{"formula": "the reaction CH2OH* → CHOH* + H* on N-terminated ε-TaN(10-11)", "xc": "r2SCAN+rVV10//rev-vdW-DF2", "remark": "the same calculation in rev-vdW-DF2 missed its lab check", "activation barrier relative to the adsorbed reactant [eV]": 0.89}
{"formula": "surface reaction BO(ads) → B(ads) + O(ads) on Ir(211)", "xc": "rev-vdW-DF2", "remark": "this method missed its lab check; the barrier may be too low, as DFT didn't follow the whole path", "activation barrier relative to the adsorbed reactant [eV]": 1.53}
{"formula": "reaction Ti(HN(CH3)2)(N(CH3)2)N* → Ti(N(CH3)2)N* + HN(CH3)2* on N/Ti-terminated TiN(100)", "xc": "r2SCAN+rVV10//rev-vdW-DF2", "remark": "the same calculation in rev-vdW-DF2 missed its lab check", "activation barrier relative to the adsorbed reactant [eV]": 1.08}
{"formula": "SiHCl2* ⟶ SiCl2* + H* at the Si-terminated (011) facet of RhSi (MnP structure type, lattice constants b < a < c)", "xc": "optB88-vdW//rev-vdW-DF2", "remark": "the same calculation in rev-vdW-DF2 missed its lab check", "activation barrier relative to the adsorbed reactant [eV]": 0.36}
{"formula": "the reaction COOH* → CO2* + H* on Si-terminated C54-TiSi2(111)", "xc": "RPBE//rev-vdW-DF2", "activation barrier relative to the adsorbed reactant [eV]": 0.94}
{"formula": "surface reaction CH3NH2_ads → CH2NH2_ads + H_ads on NiAl(110), Al/Ni termination", "xc": "rev-vdW-DF2", "remark": "this method missed its lab check", "activation barrier relative to the adsorbed reactant [eV]": 1.41, "transition-state energy relative to the gas-phase reactant [eV]": 0.33}
{"formula": "formation of cyclo[C(CH2CH3)CH2CH2CH2CH2CH2]* and H* from cyclo[CH(CH2CH3)CH2CH2CH2CH2CH2]* on the Mo(321) facet", "xc": "r2SCAN+rVV10//rev-vdW-DF2", "remark": "the same calculation in rev-vdW-DF2 missed its lab check", "activation barrier relative to the adsorbed reactant [eV]": 0.79, "transition-state energy relative to the gas-phase reactant [eV]": -0.40}
{"formula": "reaction CH3CH2CH3(a) → CH3CH2CH2(a) + H(a) on IrSi(011), Si termination, b < a < c axis convention", "xc": "r2SCAN+rVV10//rev-vdW-DF2", "remark": "the same calculation in rev-vdW-DF2 missed its lab check", "activation barrier relative to the adsorbed reactant [eV]": 0.92, "transition-state energy relative to the gas-phase reactant [eV]": 0.52}
{"formula": "dissociation of SiI2N(C(CH3)(NCH(CH3)2))(CH(CH3)2)* into SiIN(C(CH3)(NCH(CH3)2))(CH(CH3)2)* and I* on the Si-terminated NiSi2(111) surface", "xc": "RPBE//rev-vdW-DF2", "activation barrier relative to the adsorbed reactant [eV]": 0.46}
{"formula": "decomposition of adsorbed SiF2N(CH3)2 to adsorbed SiFN(CH3)2 and adsorbed F on the silicon-terminated (10-11) face of hexagonal MoSi2", "xc": "optB88-vdW//rev-vdW-DF2", "remark": "the same calculation in rev-vdW-DF2 missed its lab check; the surface itself rearranges; the barrier may be too low, as DFT didn't follow the whole path", "activation barrier relative to the adsorbed reactant [eV]": 0.77}
{"formula": "the reaction Al(C2H5)3I* → Al(C2H5)2I* + C2H5* on Al-terminated Al3Ta(110)", "xc": "r2SCAN+rVV10//rev-vdW-DF2", "remark": "the same calculation in rev-vdW-DF2 missed its lab check; the saddle is mainly another motion than the bond's breaking", "activation barrier relative to the adsorbed reactant [eV]": 0.46}
{"formula": "SiBrCl_ads → SiBr_ads + Cl_ads on silicon-terminated Mo3Si(110)", "xc": "optB88-vdW//rev-vdW-DF2", "remark": "the same calculation in rev-vdW-DF2 missed its lab check", "activation barrier relative to the adsorbed reactant [eV]": 0.44}
{"formula": "cleavage of cyclo[CH(SiH)CHCHCHCH]* to give C5H5* and SiH* over Si-terminated PtSi(011) (unit cell with b < a < c)", "xc": "optB88-vdW//rev-vdW-DF2", "remark": "the same calculation in rev-vdW-DF2 missed its lab check", "activation barrier relative to the adsorbed reactant [eV]": 0.78}
{"formula": "conversion of the ring species cyclo[CCCH2CHCHCHCHCH]* to cyclo[CCCH2CCHCHCHCH]* with release of H* onto Al/Ir-terminated IrAl(110)", "xc": "RPBE//rev-vdW-DF2", "activation barrier relative to the adsorbed reactant [eV]": 1.50}
{"formula": "CHCHCHCHCHC(ads) → CHCHCHC(ads) + C2H2(ads) on γ-TiAl(110) with Al termination", "xc": "RPBE//rev-vdW-DF2", "activation barrier relative to the adsorbed reactant [eV]": 0.86}
{"formula": "surface reaction AlH(CH2CHCH2)_ads → Al(CH2CHCH2)_ads + H_ads on RhAl(110), Al/Rh termination", "xc": "r2SCAN+rVV10//rev-vdW-DF2", "remark": "the same calculation in rev-vdW-DF2 missed its lab check", "activation barrier relative to the adsorbed reactant [eV]": 0.04}
{"formula": "reaction Ru(dmbd)* → Ru* + dmbd* on Ru/Si-terminated CsCl-type RuSi(110)", "case": "dmbd: 2,3-dimethylbutadiene", "xc": "r2SCAN+rVV10//rev-vdW-DF2", "remark": "the same calculation in rev-vdW-DF2 missed its lab check; the barrier may be too low, as DFT didn't follow the whole path; DFT didn't follow the whole path; the saddle is mainly another motion than the bond's breaking", "activation barrier relative to the adsorbed reactant [eV]": 1.96}
{"formula": "dissociation of adsorbed CH3CH(CH3)NC(CH3)NC(CH3)CH3 into adsorbed CH3CH(CH3)NC(CH3)NC(CH2)CH3 and an adsorbed H atom on Ni-terminated δ-Ni2Si(100) (axes b < a < c)", "xc": "r2SCAN+rVV10//rev-vdW-DF2", "remark": "the same calculation in rev-vdW-DF2 missed its lab check", "activation barrier relative to the adsorbed reactant [eV]": 0.59, "transition-state energy relative to the gas-phase reactant [eV]": -2.21}
{"formula": "reaction Cu(hfac)(vtms)* → Cu(vtms)* + hfac* on Cu(111)", "case": "hfac: hexafluoroacetylacetonate, vtms: vinyltrimethylsilane, SiC5H12", "xc": "r2SCAN+rVV10//rev-vdW-DF2", "remark": "the same calculation in rev-vdW-DF2 missed its lab check; the top lies below the separated reactants or products", "activation barrier relative to the adsorbed reactant [eV]": 0.09, "transition-state energy relative to the gas-phase reactant [eV]": -1.59}
{"formula": "the reaction SiH3SiH* → SiH3* + SiH* on Ni/Si-terminated NiSi(111)", "xc": "r2SCAN+rVV10//rev-vdW-DF2", "remark": "the same calculation in rev-vdW-DF2 missed its lab check; the surface itself rearranges", "activation barrier relative to the adsorbed reactant [eV]": 0.15}
{"formula": "surface reaction SiH(CH3)3_ads → SiH(CH3)2_ads + CH3_ads over Ru(0001)", "xc": "RPBE//rev-vdW-DF2", "remark": "it probably has a faster way to split; the reactant is unbound in this method, so this means little", "activation barrier relative to the adsorbed reactant [eV]": 1.54}
{"formula": "reaction SiH2OC(CH3)(CHC(CH3)(O))* → acac* + SiH2* on Sc/Si-terminated ScSi(010) (axes c < a < b)", "case": "acac: acetylacetonate", "xc": "r2SCAN+rVV10//rev-vdW-DF2", "remark": "the same calculation in rev-vdW-DF2 missed its lab check; the program warned about an electronic state", "activation barrier relative to the adsorbed reactant [eV]": 0.39}
{"formula": "the reaction SiCl3I* → SiCl2I* + Cl* on Si-terminated CoSi2(111)", "xc": "optB88-vdW//rev-vdW-DF2", "remark": "the same calculation in rev-vdW-DF2 missed its lab check", "activation barrier relative to the adsorbed reactant [eV]": 1.14, "transition-state energy relative to the gas-phase reactant [eV]": 0.53}
{"formula": "the reaction CH2OH* → HCHO* + H* on Rh(111)", "xc": "r2SCAN+rVV10//rev-vdW-DF2", "remark": "the same calculation in rev-vdW-DF2 missed its lab check; the slab's lower magnetic state isn't used", "activation barrier relative to the adsorbed reactant [eV]": 0.79}
{"formula": "reaction Mo(N(CH3)2)2(NH)* → Mo(N(CH3)2)2* + NH* on Mo/N-terminated β-Mo2N(001)", "xc": "r2SCAN+rVV10//rev-vdW-DF2", "remark": "the same calculation in rev-vdW-DF2 missed its lab check", "activation barrier relative to the adsorbed reactant [eV]": 1.31}
{"formula": "AlBrI_ads → AlI_ads + Br_ads on aluminum-terminated Al3Ti(110)", "xc": "rev-vdW-DF2", "remark": "this method missed its lab check; the top lies below the separated reactants or products", "activation barrier relative to the adsorbed reactant [eV]": 0.35}
{"formula": "Al(CH3)Cl* → Al(CH3)* + Cl* on the Al-terminated θ-CuAl2(001) surface", "xc": "optB88-vdW//rev-vdW-DF2", "remark": "the same calculation in rev-vdW-DF2 missed its lab check", "activation barrier relative to the adsorbed reactant [eV]": 0.45}
{"formula": "SiIOH* → OH* + SiI* on Si-terminated tetragonal WSi2(112)", "xc": "rev-vdW-DF2", "remark": "this method missed its lab check", "activation barrier relative to the adsorbed reactant [eV]": 0.39}
{"formula": "loss of one H atom from adsorbed Si2H6 to the W(110) surface, leaving SiH3SiH2* and H*", "xc": "RPBE//rev-vdW-DF2", "remark": "an adsorbate has partly split; it probably has a faster way to split; further bonds break past the saddle", "activation barrier relative to the adsorbed reactant [eV]": 0.03}
{"formula": "conversion of the ring species cyclo[CH(SiH)CHCHCHCH]* to cyclo[CH(Si)CHCHCHCH]* with release of H* onto Co/Si-terminated CoSi(100)", "xc": "rev-vdW-DF2", "remark": "this method missed its lab check", "activation barrier relative to the adsorbed reactant [eV]": 0.38}